When the reaction Ru(dmbd)(CO)2* + H2 → RuH(CO)2(dmbd·H)* on noncrystalline HfO2 having OH at an areal density of 6.7 per nm², plus the surface species produced by Ru(dmbd)(CO)3 → Ru(dmbd)(CO)2* + CO (surface cell area 1.19 nm²) is calculated with HSE06-D3(BJ)//r²SCAN+rVV10 (remark: not checked against measurements; one patch of a glass that a learned potential made; the precursor's own reaction is doubtful), the activation barrier (from the adsorbed state) is 1.63 eV, the transition-state energy (relative to the separated reactants) is 1.50 eV and the reaction energy (from the separated reactants to the adsorbed products) is -0.61 eV.